Simulation summary

* Be2BO3H in R-3c, +1.5% biaxial strain in the (0001) plane: DFT-HSE06 atomic volume 9.7 Å³ per atom
* Pb₂PdLa in Cmcm, orthorhombic: DFT-PBEsol lowest zone-center optical phonon frequency (negative if imaginary) -37.22 cm^-1